{"compound": "hydroxylated bixbyite Y2O3(111) (3.1 bridging OH nm⁻²) after exchange of 3.1 OH nm⁻² for Br", "system": "cell area 1.94 nm²", "method": "r²SCAN+rVV10", "number of severed backbonds in the slab cell": 0}
{"compound": "GaN(0001), with OH on three in four of the top Ga atoms and H2O on the rest, after adsorbing 5.7 HF per nm²", "system": "1.05 nm² cell", "method": "r²SCAN+rVV10", "remark": "a rebuilt layer, which a real surface needn't reach; the polar slab has an unscreened field; the starting surface has a lower form", "number of severed backbonds in the slab cell": 7}
{"compound": "initially bare GaAs(110), after adsorbing 4.4 F per nm²", "system": "1.35 nm² cell", "method": "r²SCAN+rVV10", "remark": "a rebuilt layer, which a real surface needn't reach", "number of severed backbonds in the slab cell": 8}
{"compound": "initially bare Rh(111), after adsorbing 12.1 Cl per nm²", "system": "0.75 nm² cell", "method": "r²SCAN+rVV10", "remark": "a rebuilt layer, which a real surface needn't reach; r2SCAN+rVV10's magnetism here may be an artefact", "number of severed backbonds in the slab cell": 9}
{"compound": "initially bare NbN(100) after substitution of 2.6 N/nm² by O", "system": "cell area 0.78 nm²", "method": "r²SCAN+rVV10", "remark": "a rebuilt layer, which a real surface needn't reach", "number of severed backbonds in the slab cell": 1}